DFT results

| crystal | symmetry | case | functional | remark | ideal tensile strength σ_ideal at the first Cauchy stress maximum [GPa] | engineering tensile strain at peak stress [%] | ideal tensile strength change (σ_alloy − σ_host)/σ_host [%] |
|---|---|---|---|---|---|---|---|
| Mo | Im-3m | ordered alloy with Os on 1 of 16 Mo sites, neutral Mo15Os cell of symmetry Pm-3m, in tension along [100], other stresses relaxed | RPBE | not checked against measurements; earlier instabilities weren't tested | 24.1 | 11.9 | -12.0 |